First-principles data

Cd2ZnHgS2Se2 [P3m1], 3 + 3 superlattice by PET-OMAD-S (machine-learned potential) => shear modulus (Hill average) 17.35 GPa, Young's modulus (Hill average) 47.30 GPa, Poisson's ratio (Hill average) 0.363, longitudinal speed of sound in a polycrystal 3.697 km/s, transverse speed of sound in a polycrystal 1.715 km/s, elastic Debye temperature 196.5 K
MgSiS3 [Cc] by PET-OMAD-S+D3(BJ) (machine-learned potential) => shear modulus (Hill average) 14.38 GPa, Young's modulus (Hill average) 37.52 GPa, highest zone-centre vibration of the computed cell 618.9 cm⁻¹, Poisson's ratio (Hill average) 0.304, longitudinal speed of sound in a polycrystal 4.645 km/s, transverse speed of sound in a polycrystal 2.463 km/s
Mg2Co2N [P4/mmm] by MACE-MPA-0 (machine-learned potential) (remark: not the ground state) => shear modulus (Hill average) 44.59 GPa, Young's modulus (Hill average) 117.6 GPa, elastic constant C11 161.9 GPa, elastic constant C12 39.19 GPa, elastic constant C13 89.71 GPa, elastic constant C33 279.9 GPa
orthorhombic VTiGe2Si2 [F222], m/n superlattice, m = 1, n = 1 by SevenNet-l3i5 (machine-learned potential) => shear modulus (Hill average) 71.50 GPa, Young's modulus (Hill average) 182.4 GPa, highest zone-centre vibration of the computed cell 392.6 cm⁻¹
monoclinic Co8RuPd [P2/c], m/n superlattice, m = 2, n = 2 by MACE-MPA-0 (machine-learned potential) => shear modulus (Hill average) 96.99 GPa, Young's modulus (Hill average) 248.7 GPa, Poisson's ratio (Hill average) 0.282, longitudinal speed of sound in a polycrystal 5.786 km/s, transverse speed of sound in a polycrystal 3.187 km/s, elastic Debye temperature 464.4 K
monoclinic Ge4S2TeSe [Pm], m/n superlattice, m = 1, n = 1 by rVV10 => shear modulus (Hill average) 14.44 GPa, Young's modulus (Hill average) 36.87 GPa, highest zone-centre vibration of the computed cell 282.0 cm⁻¹, Poisson's ratio (Hill average) 0.277
monoclinic Ni2Co2Si3Ge [Pm] by MACE-MPA-0 (machine-learned potential) => shear modulus (Hill average) 82.59 GPa, Young's modulus (Hill average) 213.7 GPa, highest zone-centre vibration of the computed cell 364.0 cm⁻¹, Poisson's ratio (Hill average) 0.294, longitudinal speed of sound in a polycrystal 6.507 km/s, transverse speed of sound in a polycrystal 3.516 km/s
orthorhombic Ni2Pd2Co2FeMn [Pmmm], m/n superlattice, m = 1, n = 1 by SevenNet-l3i5 (machine-learned potential) => shear modulus (Hill average) 69.68 GPa, Young's modulus (Hill average) 182.9 GPa, Poisson's ratio (Hill average) 0.312, longitudinal speed of sound in a polycrystal 5.229 km/s, transverse speed of sound in a polycrystal 2.730 km/s, elastic Debye temperature 392.8 K
orthorhombic CdZnHf [Pma2], m/n superlattice, m = 2, n = 2 by PET-OMat-S (machine-learned potential) => shear modulus (Hill average) 47.99 GPa, Young's modulus (Hill average) 124.0 GPa
Cs4LiAgBi2 [Amm2], 2 + 2 superlattice by PET-MAD-S 1.6 (machine-learned potential) => shear modulus (Hill average) 5.61 GPa, Young's modulus (Hill average) 14.54 GPa, Poisson's ratio (Hill average) 0.296, longitudinal speed of sound in a polycrystal 1.976 km/s, transverse speed of sound in a polycrystal 1.064 km/s, elastic Debye temperature 99.73 K
tetragonal Cs2IBr [P4/mmm], m/n superlattice, m = 1, n = 1 by PET-OMat-S (machine-learned potential) => shear modulus (Hill average) 5.35 GPa, Young's modulus (Hill average) 13.82 GPa, Poisson's ratio (Hill average) 0.291, longitudinal speed of sound in a polycrystal 2.088 km/s, transverse speed of sound in a polycrystal 1.133 km/s, elastic Debye temperature 104.2 K
AlGaP2 [P-4m2], 1 + 1 superlattice by MACE-MPA-0+D3(BJ) (machine-learned potential) => shear modulus (Hill average) 42.23 GPa, Young's modulus (Hill average) 110.0 GPa, Poisson's ratio (Hill average) 0.303, Vickers hardness (empirical estimate) 6.377 GPa, longitudinal speed of sound in a polycrystal 6.771 km/s, transverse speed of sound in a polycrystal 3.601 km/s
monoclinic TiZrSrBaO6 [Pm], m/n superlattice, m = 1, n = 1 by rigid-ion Morse (force field) (remark: doubtful) => shear modulus (Hill average) 100.2 GPa, Young's modulus (Hill average) 252.0 GPa, highest zone-centre vibration of the computed cell 920.5 cm⁻¹, Poisson's ratio (Hill average) 0.257, longitudinal speed of sound in a polycrystal 7.381 km/s, transverse speed of sound in a polycrystal 4.221 km/s
trigonal MoWCSi [P3m1] by PET-OMat-S (machine-learned potential) => shear modulus (Hill average) 139.5 GPa, Young's modulus (Hill average) 354.8 GPa, elastic constant C11 390.2 GPa, elastic constant C12 191.7 GPa, elastic constant C13 176.6 GPa, elastic constant C33 462.1 GPa
monoclinic GaLiSeS [P2/m], m/n superlattice, m = 1, n = 1 by PET-OMAD-S+D3(BJ) (machine-learned potential) => shear modulus (Hill average) 31.13 GPa, Young's modulus (Hill average) 79.82 GPa, Poisson's ratio (Hill average) 0.282, longitudinal speed of sound in a polycrystal 4.703 km/s, transverse speed of sound in a polycrystal 2.591 km/s, elastic Debye temperature 335.6 K
monoclinic Zn2HgCdSe2Te2 [Pm], m/n superlattice, m = 1, n = 1 by PET-OMat-S (machine-learned potential) => shear modulus (Hill average) 17.90 GPa, Young's modulus (Hill average) 47.00 GPa, Poisson's ratio (Hill average) 0.313, longitudinal speed of sound in a polycrystal 3.322 km/s, transverse speed of sound in a polycrystal 1.734 km/s, elastic Debye temperature 186.2 K
monoclinic ZnCdMg2Se2S2 [C2/m], m/n superlattice, m = 2, n = 2 by MACE-MPA-0+D3(BJ) (machine-learned potential) => shear modulus (Hill average) 40.60 GPa, Young's modulus (Hill average) 103.0 GPa, highest zone-centre vibration of the computed cell 277.4 cm⁻¹, Poisson's ratio (Hill average) 0.268, longitudinal speed of sound in a polycrystal 5.109 km/s, transverse speed of sound in a polycrystal 2.875 km/s
monoclinic NiMnFe2B4 [Pm], m/n superlattice, m = 1, n = 1 by SevenNet-0 (machine-learned potential) => shear modulus (Hill average) 76.86 GPa, Young's modulus (Hill average) 207.4 GPa, highest zone-centre vibration of the computed cell 721.0 cm⁻¹
rhombohedral Mg4S2TeSe [R3m], m/n superlattice, m = 1, n = 1 by SevenNet-0 (machine-learned potential) => shear modulus (Hill average) 17.28 GPa, Young's modulus (Hill average) 45.96 GPa, elastic constant C11 72.23 GPa, elastic constant C12 33.46 GPa, elastic constant C13 28.14 GPa, elastic constant C33 82.00 GPa
trigonal NbTaCN [P3m1] by MACE-MPA-0 (machine-learned potential) => shear modulus (Hill average) 107.3 GPa, Young's modulus (Hill average) 286.3 GPa, elastic constant C11 481.3 GPa, elastic constant C12 205.9 GPa, elastic constant C13 162.2 GPa, elastic constant C33 572.0 GPa
trigonal PbSnTa2S4 [P-3m1], m/n superlattice, m = 1, n = 1 by PET-MAD-S 1.6 (machine-learned potential) => shear modulus (Hill average) 26.11 GPa, Young's modulus (Hill average) 69.45 GPa, highest zone-centre vibration of the computed cell 378.1 cm⁻¹, Poisson's ratio (Hill average) 0.330
orthorhombic Zn2Cd4PtPd [Pmm2], m/n superlattice, m = 1, n = 1 by PET-MAD-S 1.6 (machine-learned potential) => shear modulus (Hill average) 21.98 GPa, Young's modulus (Hill average) 61.22 GPa
monoclinic Ge2TeS3 [C2] by PET-MAD-S 1.6+D3(BJ) (machine-learned potential) => shear modulus (Hill average) 14.59 GPa, Young's modulus (Hill average) 36.45 GPa, highest zone-centre vibration of the computed cell 379.0 cm⁻¹, Poisson's ratio (Hill average) 0.249, longitudinal speed of sound in a polycrystal 3.348 km/s, transverse speed of sound in a polycrystal 1.934 km/s
monoclinic InAlGa2As2Sb2 [Pm], m/n superlattice, m = 1, n = 1 by PET-OMAD-S (machine-learned potential) => shear modulus (Hill average) 28.17 GPa, Young's modulus (Hill average) 71.91 GPa